Simulation summary

La3Ag3In (P-1), Pb substituting for Ag (next to 1 Ag, 1 In and 7 La), 1 in 12 / r²SCAN / electronic density of states near the Fermi level (within about 0.4 eV) 1.010 states/eV per atom
alpha-GeTe (R3m), Re_Ge center, sublattice concentration 1/27 / HSE / calculated width of the largest electronic gap close to EF 0.513 eV / calculated HOMO-LUMO energy gap ΔEHL 0.513 eV / net spin magnetisation per cell 1 μ_B / largest on-site spin moment 0.738 μ_B; vs measured: undoped GeTe (R3m): optical gap 0.8 eV (crystalline, approximate absorption edge, probably Burstein-shifted above the true gap)
MgYAl (P63/mmc), (10-10) surface, 17.4 Å film / r²SCAN / workfunction 3.55 eV
NaCuF3 (Pnma) / r²SCAN (remark: doubtful: two programs disagree under PBEsol) / magnetization M 0.20 μB per atom